crystal & system & theory & remark & nuclear quadrupole coupling constant C_Q of ⁶⁷Zn [MHz] \\
\hline
reduced-density amorphous InGaZnO$_{4}$ (ρ = 4.75 g cm⁻³) & Zn atom (bonded to 4 O; 3.99 Å from the defect) at an O vacancy (charge +2; the missing O was bonded to 2 In and 1 Ga; nearest metals In at 2.1 Å, In at 2.3 Å, Ga at 2.7 Å, Ga at 3.3 Å and Ga at 3.9 Å) & HSE06 on r²SCAN geometries & such values missed their lab check; a learned potential made the glass & 23.2 \\